1. GdFeC2 (Amm2): r2SCAN (remark: the magnetic order is undecided) magnetic moment per atom 0.00 Bohr magnetons per atom
2. KFePdF6 (P4mm): r2SCAN+U magnetic moment per atom 0.00 Bohr magnetons per atom
3. Cu2F7Na2 (C2/c, monoclinic): r2SCAN largest atom-resolved magnetic moment 1.02 μ_B, net magnetization 0.00 T, spin polarization ratio at the Fermi energy (absolute value) 0.0 %, FM stabilisation energy against the most favourable competing order -17 meV per magnetic atom
4. La4Sc2RuSi3 (Immm), no spin: r2SCAN E_f -0.59 eV atom⁻¹
5. rock-salt SrTe (Fm-3m): PBE density 4.71 g cm⁻³, formation energy ΔEcp relative to the most competing phases -899 meV atom⁻¹, cohesive energy of the solid 3.76 eV atom⁻¹ [experiment: density 4.83 g/cm³ (rock-salt), cohesive energy 165 kcal/mol]
6. BeN3Sr (P4/mbm, tetragonal): PBE E_f -0.63 eV atom⁻¹
7. cobalt(II) chromate (Cmcm, orthorhombic): r2SCAN calculated direct gap Eg^dir 0.89 eV
8. CuZn3 (R-3m, rhombohedral): r2SCAN average volume per atom 13.3 Å³ per atom
9. HI5O2P2 (P1, triclinic): optB86b-vdW formation energy ΔEcp relative to the most competing phases 173 meV atom⁻¹
10. Al3NO3 (Pm-3m, cubic): r2SCAN+rVV10 magnetic moment per atom 0.00 Bohr magnetons per atom
11. K2Cd3Te4 (P42/mcm): HSE06 calculated direct gap Eg^dir 1.97 eV
12. KCoNiAs2 (I-4m2): r2SCAN largest atom-resolved magnetic moment 1.40 μ_B, net magnetization 0.00 T, spin polarization ratio at the Fermi energy (absolute value) 0.0 %, FM stabilisation energy against the most favourable competing order -23 meV per magnetic atom
13. Cl3ISc (C2/m, monoclinic): HSE06 calculated direct gap Eg^dir 1.89 eV
14. CaRh2Si2 (I4/mmm, tetragonal): r2SCAN magnetic moment per atom 0.00 Bohr magnetons per atom
15. V6MoGe6 (P6/mmm): r2SCAN average volume per atom 14.7 Å³ per atom
16. In4Pt5Th2 (P3m1, trigonal): r2SCAN average volume per atom 21.9 Å³ per atom
17. Mg3Au5 (Cmmm): r2SCAN magnetic moment per atom 0.00 Bohr magnetons per atom
18. InRbTe2 (I-4m2, tetragonal): r2SCAN+rVV10 calculated bandgap 1.01 eV
19. Br3Cl3Cs4Rb2 (I4/mmm, tetragonal): r2SCAN+rVV10 bulk modulus B 20 GPa, shear modulus 11 GPa, Young's modulus E 28 GPa
20. CuMn3NaSe4 (Cm, monoclinic): r2SCAN average volume per atom 24.0 Å³ per atom
21. Au3BrSe (R3m, rhombohedral): r2SCAN+D4 density 9.28 g cm⁻³
22. As2BaBeLi2 (C2/m, monoclinic): r2SCAN average volume per atom 23.4 Å³ per atom
23. Br7Lu2Rb (P21/m, monoclinic): PBE average volume per atom 40.7 Å³ per atom
24. B3C3Lu (Pm-3n, cubic): r2SCAN magnetic moment per atom 0.00 Bohr magnetons per atom
25. GeHgSr (P63mc, hexagonal): PBE average volume per atom 27.6 Å³ per atom
26. B2MnO4 (I-4, tetragonal), element: B: r2SCAN+U electric field gradient Vzz at the B site 0.08 10²¹ V/m², ηQ(B) 0.00, ¹¹B quadrupolar coupling constant 0.08 MHz, zero-field NQR transition frequency of ¹¹B 0.04 MHz
27. AlAuCd (F-43m, cubic): r2SCAN magnetic moment per atom 0.00 Bohr magnetons per atom
28. MnFe2S4 (Imma): r2SCAN largest atom-resolved magnetic moment 3.92 μ_B, net magnetization 0.42 T, spin polarization ratio at the Fermi energy (absolute value) 27 %, FM stabilisation energy against the most favourable competing order -362.8 meV per magnetic atom
29. Cs2NiPt2Se4 (Fmmm, orthorhombic): HSE06 calculated bandgap 1.81 eV
30. HgPt3S4 (P2/m, monoclinic): r2SCAN incompressibility 85 GPa
31. BiNU3 (Pm-3m, cubic): r2SCAN+rVV10 E_f -0.58 eV atom⁻¹
32. CoF6LiPd (P42nm, tetragonal): r2SCAN calculated direct gap Eg^dir 0.58 eV